Si(OEt)4 adsorbed on α-cristobalite SiO2(101) with 4.9 Si-CH3 per nm², coverage 0.61 per nm², intact | rev-vdW-DF2//r²SCAN+rVV10 (remark: not checked against measurements) | adsorption energy (negative if bound): -0.53 eV
AlEt3 adsorbed on Si(110), with one H on each top Si atom, coverage 0.80 per nm², intact | r²SCAN+rVV10 (remark: not checked against measurements; counts from the monomer, though the vapour can be largely dimers) | adsorption energy (negative if bound): -0.60 eV
tricarbonyl(2,3-dimethylbutadiene)ruthenium adsorbed on Si0.5Ge0.5(100)-(2×1), with one H on each dimer atom, coverage 0.82 per nm², intact | rev-vdW-DF2//r²SCAN+rVV10 (remark: not checked against measurements; one random arrangement of the alloy) | adsorption energy (negative if bound): -0.52 eV
SiHCl3 adsorbed on β-Si3N4(0001) with 6.0 F and 6.0 NH per nm², coverage 0.67 per nm², intact | r²SCAN+rVV10 (remark: not checked against measurements) | adsorption energy (negative if bound): -0.45 eV
AlEt3 adsorbed on bare anatase TiO2(101), coverage 0.86 per nm², intact | rev-vdW-DF2//r²SCAN+rVV10 (remark: not checked against measurements; counts from the monomer, though the vapour can be largely dimers; at best metastable, as a reacted form is lower in r2SCAN+rVV10) | adsorption energy (negative if bound): -1.67 eV
NiCp2 adsorbed on Ru(0001), with a full layer of H in fcc hollows, coverage 0.99 per nm², intact | r²SCAN+rVV10 (remark: not checked against measurements) | adsorption energy (negative if bound): -0.75 eV
SF₆ on O-capped TiN(111), one full O layer on the next layer's N sites, coverage 1.08 per nm², intact | rev-vdW-DF2 (remark: not checked against measurements; an idealized termination; at best metastable, as a reacted form is lower in r2SCAN+rVV10) | adsorption energy (negative if bound): -0.20 eV
TaCl5 adsorbed on bare monoclinic ZrO2(-111), coverage 0.75 per nm², intact | r²SCAN+rVV10 (remark: not checked against measurements) | adsorption energy (negative if bound): -3.43 eV
H₂O/Ge(100)-(2×1)-H (one H bonded to each dimer atom), coverage 0.78 per nm², intact | r²SCAN+rVV10 (remark: not checked against measurements) | adsorption energy (negative if bound): -0.26 eV
MoBr4 adsorbed on Mo(110) precovered with 23.2 B per nm², 1.12 nm² cell | rev-vdW-DF2 (remark: this method missed its lab check on clean surfaces) | adsorption energy (negative if bound): -0.69 eV
HNMe2 adsorbed on hydroxylated monoclinic HfO2(-111), with 2.3 terminal OH, 2.3 bridging OH and 2.3 H2O per nm², coverage 0.76 per nm², intact | rev-vdW-DF2//r²SCAN+rVV10 (remark: not checked against measurements) | adsorption energy (negative if bound): -1.09 eV
adsorbed ReF₆ on hydroxylated alpha-Al₂O₃(0001), 15.3 bridging OH/nm², coverage 0.73 per nm², intact | ωB97M-V//r²SCAN+rVV10 (remark: not checked against measurements; a bond of the surface opens) | adsorption energy (negative if bound): -1.21 eV
BH₂N(C(CH₃)(NCH₃))(CH₃) adsorbed on the Ir(111) surface | rev-vdW-DF2 (remark: this method missed its lab check; a bond is so stretched that an adsorbate may be little more than its pieces; some starts fell apart, so it may be short-lived) | adsorption energy (negative if bound): -2.90 eV | formation energy (against BH3(g), NH3(g), CH4(g) and H2(g)): 0.19 eV
HF adsorbed on Al-terminated RuAl(100) | rev-vdW-DF2 (remark: this method missed its lab check; some starts fell apart, so it may be short-lived) | adsorption energy (negative if bound): -0.32 eV
O₂ on the silicon-terminated (021) surface of C49-phase TiSi₂ (lattice parameters a < c < b) | optB88-vdW//rev-vdW-DF2 (remark: the same calculation in rev-vdW-DF2 missed its lab check; some starts fell apart, so it may be short-lived) | adsorption energy (negative if bound): -2.88 eV | formation energy (against H2O(g) and H2(g)): 1.89 eV
CH₃N(CH₃)CHCHN(CH₃)CH₃ adsorbed on the Co (0001) facet | r²SCAN+rVV10//rev-vdW-DF2 (remark: the same calculation in rev-vdW-DF2 missed its lab check) | adsorption energy (negative if bound): -2.21 eV | formation energy (against CH4(g), NH3(g) and H2(g)): 5.48 eV
CH₃CCH adsorbed on Al-terminated theta-CuAl₂(001) | optB88-vdW//rev-vdW-DF2 (remark: the same calculation in rev-vdW-DF2 missed its lab check) | adsorption energy (negative if bound): -2.25 eV | formation energy (against CH4(g) and H2(g)): 2.52 eV
CoCp(CO)2 adsorbed on fluorinated wurtzite ZnO(10-10), with 11.9 F per nm², coverage 0.75 per nm², intact | rev-vdW-DF2//r²SCAN+rVV10 (remark: not checked against measurements; the surface is metastable, as it has a lower form; a bond of the surface opens) | adsorption energy (negative if bound): -1.13 eV
AlF₃ adsorbed on the Rh (211) facet | optB88-vdW//rev-vdW-DF2 (remark: the same calculation in rev-vdW-DF2 missed its lab check) | adsorption energy (negative if bound): -1.75 eV | formation energy (against Al(s), HF(g) and H2(g)): -5.82 eV
CH₃C(CH₃)NH adsorbed on the W (110) facet | rev-vdW-DF2 (remark: this method missed its lab check) | adsorption energy (negative if bound): -2.28 eV | formation energy (against CH4(g), NH3(g) and H2(g)): 0.84 eV